Computed values

r²SCAN gives Au3Ca2Ge (No. 25) a nearest neighbours (Au–Ge) of 2.53 Å, a nearest neighbours (Au–Au) of 2.76 Å and a nearest neighbours (Ca–Au) of 3.12 Å. r²SCAN predicts that FeSi3 (No. 11) has a nearest neighbours (Fe–Si) of 2.24 Å. r²SCAN gives SnAg2La2 (No. 127) a nearest neighbours (Ag–Ag) of 2.74 Å, a nearest neighbours (Ag–Sn) of 3.07 Å and a nearest neighbours (La–Ag) of 3.11 Å. r²SCAN gives TiSn2 (I4/mcm) a nearest neighbours (Ti–Sn) of 2.89 Å. r²SCAN predicts that Pd5La2Ge (No. 107) has a nearest neighbours (Pd–Ge) of 2.48 Å and a nearest neighbours (La–Pd) of 3.03 Å. r²SCAN gives Mo2LaKO8 (No. 164) a nearest neighbours (Mo–O) of 1.72 Å, a nearest neighbours (La–O) of 2.40 Å and a nearest neighbours (K–O) of 2.87 Å. r²SCAN gives TbLiO2 (No. 62) a nearest neighbours (Li–O) of 1.90 Å and a nearest neighbours (Tb–O) of 2.22 Å. r²SCAN gives Be5Co6Si (No. 65) a nearest neighbours (Co–Be) of 2.22 Å and a nearest neighbours (Co–Si) of 2.27 Å. r²SCAN predicts that ReCeCaH6 (No. 216) has a nearest neighbours (Re–H) of 1.77 Å, a nearest neighbours (Ca–H) of 2.60 Å and a nearest neighbours (Ce–H) of 2.60 Å. r²SCAN predicts that Lu3Ir2Ge3 (Cmcm) has a nearest neighbours (Ir–Ge) of 2.46 Å, a nearest neighbours (Lu–Ir) of 2.91 Å and a nearest neighbours (Lu–Ge) of 2.97 Å. r²SCAN predicts that Sc5HfGa6 (Immm) has a nearest neighbours (Sc–Ga) of 2.86 Å and a nearest neighbours (Hf–Ga) of 2.89 Å. r²SCAN gives In6CuCa (No. 123) a nearest neighbours (In–In) of 2.75 Å, a nearest neighbours (Cu–In) of 2.77 Å and a nearest neighbours (Ca–In) of 3.55 Å. r2SCAN+rVV10 gives BiSnRb2 (No. 57) a nearest neighbours (Sn–Bi) of 3.03 Å and a nearest neighbours (Rb–Bi) of 3.68 Å. r2SCAN+rVV10 gives SnCd3Rb4Cl12 (No. 229) a nearest neighbours (Cd–Cl) of 2.55 Å, a nearest neighbours (Sn–Cl) of 2.71 Å and a nearest neighbours (Rb–Cl) of 3.72 Å. r²SCAN predicts that Pb2Mg(BO3)2 (C2/m) has a nearest neighbours (B–O) of 1.38 Å, a nearest neighbours (Mg–O) of 2.06 Å and a nearest neighbours (Pb–O) of 2.61 Å. r²SCAN gives Nb3NaCl8 (No. 166) a nearest neighbours (Nb–Cl) of 2.45 Å and a nearest neighbours (Na–Cl) of 2.77 Å. r2SCAN+rVV10 predicts that BaSrMgAsP (Cmc21) has a nearest neighbours (Mg–As) of 2.66 Å, a nearest neighbours (Mg–P) of 2.74 Å, a nearest neighbours (Sr–As) of 3.03 Å and a nearest neighbours (Ba–As) of 3.18 Å. r²SCAN gives Ru5Cr (No. 38) a nearest neighbours (Cr–Ru) of 2.62 Å and a nearest neighbours (Ru–Ru) of 2.63 Å. r²SCAN predicts that InPtU (No. 189) has a nearest neighbours (Pt–In) of 2.78 Å and a nearest neighbours (U–Pt) of 3.06 Å. r²SCAN gives Na3AuO3 (P42/mnm) a nearest neighbours (Au–O) of 1.99 Å and a nearest neighbours (Na–O) of 2.25 Å. r²SCAN gives SnScCuSe3 (No. 62) a nearest neighbours (Cu–Se) of 2.42 Å, a nearest neighbours (Sc–Se) of 2.70 Å and a nearest neighbours (Sn–Se) of 2.75 Å. r2SCAN+rVV10 predicts that C10H12N6O4S2 (No. 2) has a nearest neighbours (C–S) of 1.73 Å. r²SCAN predicts that TiV2Cu (P4mm) has a nearest neighbours (V–V) of 2.57 Å and a nearest neighbours (Ti–Cu) of 2.65 Å. r2SCAN+rVV10 gives K2CsTeCl (No. 63) a nearest neighbours (K–Cl) of 2.98 Å, a nearest neighbours (K–Te) of 3.43 Å and a nearest neighbours (Cs–Cl) of 3.70 Å.